Simulation summary

At the r2SCAN+rVV10 level, Rb6CaI8 (R-3, No. 148) shows a hole mass (in the ab plane) of 7.6 m_e. According to r2SCAN meta-GGA, CuAuGa2O4 (P-6m2, No. 187) has a hole mass (in the ab plane) of 0.49 m_e and a hole mass (along c) of 29 m_e. At the r2SCAN meta-GGA level, MgTeO4 (P2_1/c, No. 14) shows a hole mass (at 7° from c) of 1.6 m_e, a hole mass (along b) of 1.7 m_e and a hole mass (at 7° from the normal to the bc plane) of 3.0 m_e. According to r2SCAN+rVV10, Tl4GeSe4 (C2/c, No. 15) has a hole mass (at 4° from c) of 0.52 m_e, a hole mass (along b) of 0.75 m_e and a hole mass (at 4° from the normal to the bc plane) of 1.0 m_e. According to r2SCAN meta-GGA, Ag2HgRuF8 (P2/m, No. 10) has a hole mass (along b) of 13 m_e, a hole mass (along [101]) of 24 m_e and a hole mass (at 5° from [10−1]) of 34 m_e. According to r2SCAN+rVV10, C4H8Br2CdO4Pb2 (P-1) has a hole mass (at 10° from [1−1−1]) of 1.8 m_e, a hole mass (at 22° from [11−1]) of 5.9 m_e and a hole mass (at 23° from [101]) of 8.0 m_e. At the r2SCAN+rVV10 level, Tl2Y2TiS6 (C2/m, No. 12) shows a hole mass (at 2° from the normal to the ab plane) of 0.22 m_e, a hole mass (along b) of 0.71 m_e and a hole mass (at 2° from a) of 1.4 m_e. According to r2SCAN meta-GGA, MgSiAsP (Cc, No. 9) has a hole mass (at 17° from the normal to the ab plane) of 0.31 m_e, a hole mass (along b) of 0.62 m_e and a hole mass (at 17° from a) of 0.65 m_e.